Simulation summary

[DFT-r2SCAN] ordered Mg₀.₅Cd₀.₅Se (Amm2), (100) plane strained biaxially by +1%: onset of strong absorption (10 per μm) = 3.210 eV, reflectance at 589 nm = 19.40 %, refractive index at 589 nm = 2.564, extinction coefficient at 589 nm = 0.145, refractive index at 193 nm = 2.271, extinction coefficient at 193 nm = 1.439
[LC-ωPBE] RhAgGeS₄ (Imma): onset of strong absorption (10 per μm) = 6.216 eV, reflectance at 589 nm = 18.12 %, refractive index at 589 nm = 2.482, extinction coefficient at 589 nm = 0.000, refractive index at 193 nm = 3.715, extinction coefficient at 193 nm = 0.328
[DFT-PBEsol] Cu2MnSiSSe3 (Cm): onset of strong absorption (10 per μm) = 1.746 eV, reflectance at 589 nm = 36.82 %, refractive index at 589 nm = 3.699, extinction coefficient at 589 nm = 1.158, refractive index at 193 nm = 2.171, extinction coefficient at 193 nm = 1.738
[r2SCANh] ZrBiLaPbO₆ (R3): onset of strong absorption (10 per μm) = 4.463 eV, reflectance at 589 nm = 15.37 %, refractive index at 589 nm = 2.290, extinction coefficient at 589 nm = 0.000, refractive index at 193 nm = 2.820, extinction coefficient at 193 nm = 1.495
[DFT-HSE06] BiCs₆SbSe₆ (R3m): onset of strong absorption (10 per μm) = 3.173 eV, reflectance at 589 nm = 15.10 %, refractive index at 589 nm = 2.271, extinction coefficient at 589 nm = 0.000, refractive index at 193 nm = 1.678, extinction coefficient at 193 nm = 1.298
[HSE06+D3(BJ)] SO₃ (P2₁/c): onset of strong absorption (10 per μm) = 8.485 eV, reflectance at 589 nm = 5.785 %, refractive index at 589 nm = 1.633, extinction coefficient at 589 nm = 0.000, refractive index at 193 nm = 1.801, extinction coefficient at 193 nm = 0.000
[LAK] N (Immm), at 4.5 GPa: onset of strong absorption (10 per μm) = 7.846 eV, reflectance at 589 nm = 4.658 %, refractive index at 589 nm = 1.550, extinction coefficient at 589 nm = 0.000, refractive index at 193 nm = 1.753, extinction coefficient at 193 nm = 0.000; vs lab value: N2 (solid) at ambient pressure: refractive index 1.22 (at 488 nm, 60 K)
[rev-vdW-DF2] BiCl₃ (Pmmn): onset of strong absorption (10 per μm) = 3.512 eV, reflectance at 589 nm = 18.61 %, refractive index at 589 nm = 2.517, extinction coefficient at 589 nm = 0.000, refractive index at 193 nm = 1.017, extinction coefficient at 193 nm = 1.510
[DFT-HSE06] Mg5HgS4Se2 (P3m1), -4.5% biaxial strain in the (11-20) plane, other dimensions held: onset of strong absorption (10 per μm) = 4.545 eV, reflectance at 589 nm = 14.29 %, refractive index at 589 nm = 2.215, extinction coefficient at 589 nm = 0.000, refractive index at 193 nm = 2.857, extinction coefficient at 193 nm = 0.746
[SCAN] CaZnCdTeO6 (R3): onset of strong absorption (10 per μm) = 3.984 eV, reflectance at 589 nm = 11.53 %, refractive index at 589 nm = 2.028, extinction coefficient at 589 nm = 0.000, refractive index at 193 nm = 2.203, extinction coefficient at 193 nm = 0.461
[PBE0] InBiCu₂Se₄ (I4̄2m): onset of strong absorption (10 per μm) = 2.423 eV, reflectance at 589 nm = 30.66 %, refractive index at 589 nm = 3.481, extinction coefficient at 589 nm = 0.016, refractive index at 193 nm = 2.347, extinction coefficient at 193 nm = 2.100
[evGW@r2SCAN] GaSe (Pnnm): onset of strong absorption (10 per μm) = 2.689 eV, reflectance at 589 nm = 32.99 %, refractive index at 589 nm = 3.699, extinction coefficient at 589 nm = 0.000, refractive index at 193 nm = 1.763, extinction coefficient at 193 nm = 2.667; vs lab value: GaSe (phase not stated): refractive index 3 (at 514 nm, coarsely rounded value)
[DFT-r2SCAN] Lu₂O₃ (Cmcm), (010) plane strained biaxially by -3% (remark: doubtful): onset of strong absorption (10 per μm) = 4.388 eV
[DFT-PBEsol] B₄BiAsSb₂ (Amm2), (001) plane strained biaxially by -1.6%: onset of strong absorption (10 per μm) = 2.616 eV, reflectance at 589 nm = 36.64 %, refractive index at 589 nm = 4.065, extinction coefficient at 589 nm = 0.083, refractive index at 193 nm = 1.580, extinction coefficient at 193 nm = 3.292
[DFT-r2SCAN] ordered Ir₂Te₁.₂₅S₁.₇₅ (P1), (001) plane strained biaxially by -2.4%: onset of strong absorption (10 per μm) = 1.094 eV, reflectance at 589 nm = 48.50 %, refractive index at 589 nm = 4.491, extinction coefficient at 589 nm = 2.175, refractive index at 193 nm = 1.903, extinction coefficient at 193 nm = 2.114
[TASK] Al2SeSCl2 (Pm), -1.2% uniaxial strain along [010]: onset of strong absorption (10 per μm) = 6.266 eV, reflectance at 589 nm = 8.984 %, refractive index at 589 nm = 1.856, extinction coefficient at 589 nm = 0.000, refractive index at 193 nm = 2.545, extinction coefficient at 193 nm = 0.175
[LC-ωPBE] Y3O4At (P4/mmm), on the lattice of La3O4At: onset of strong absorption (10 per μm) = 7.946 eV, reflectance at 589 nm = 7.553 %, refractive index at 589 nm = 1.758, extinction coefficient at 589 nm = 0.000, refractive index at 193 nm = 1.961, extinction coefficient at 193 nm = 0.000
[TASK] VPO₅ (P4/nmm): onset of strong absorption (10 per μm) = 2.841 eV, reflectance at 589 nm = 13.66 %, refractive index at 589 nm = 2.172, extinction coefficient at 589 nm = 0.000, refractive index at 193 nm = 2.186, extinction coefficient at 193 nm = 0.879
[DFT-r2SCAN] CrSi₂ (Fddd), [010]–[100] shear strain: +3.38%: onset of strong absorption (10 per μm) = 0.978 eV, reflectance at 589 nm = 50.30 %, refractive index at 589 nm = 4.381, extinction coefficient at 589 nm = 2.511, refractive index at 193 nm = 2.655, extinction coefficient at 193 nm = 3.931; vs lab value: CrSi2 (P6222): refractive index 2.732 (at 619.9 nm, polycrystalline film)
[DFT-PBEsol] scheelite HfGeO₄: onset of strong absorption (10 per μm) = 4.649 eV, reflectance at 589 nm = 14.61 %, refractive index at 589 nm = 2.237, extinction coefficient at 589 nm = 0.000, refractive index at 193 nm = 2.978, extinction coefficient at 193 nm = 0.785
[DFT-HSE06] BaSiF₆ (R3̄): onset of strong absorption (10 per μm) = 10.89 eV, reflectance at 589 nm = 2.547 %, refractive index at 589 nm = 1.380, extinction coefficient at 589 nm = 0.000, refractive index at 193 nm = 1.429, extinction coefficient at 193 nm = 0.000
[DFT-HSE06] Na₂HI (P4/mmm): onset of strong absorption (10 per μm) = 4.372 eV, reflectance at 589 nm = 7.979 %, refractive index at 589 nm = 1.787, extinction coefficient at 589 nm = 0.000, refractive index at 193 nm = 1.748, extinction coefficient at 193 nm = 0.601
[revTPSS] Al5InSb2As4 (P3m1): onset of strong absorption (10 per μm) = 2.296 eV, reflectance at 589 nm = 36.13 %, refractive index at 589 nm = 3.995, extinction coefficient at 589 nm = 0.262, refractive index at 193 nm = 0.987, extinction coefficient at 193 nm = 2.453
[B1WC] ordered Hg₀.₇₅Cd₀.₂₅S₀.₅Se₀.₅ (Cmm2), with the lattice vectors of Hg₃ZnS₂Se₂ (remark: doubtful: the run may have ended in a false, metastable or unconverged electronic or spin state): onset of strong absorption (10 per μm) = 1.987 eV, reflectance at 589 nm = 26.17 %, refractive index at 589 nm = 2.987, extinction coefficient at 589 nm = 0.535, refractive index at 193 nm = 2.032, extinction coefficient at 193 nm = 1.598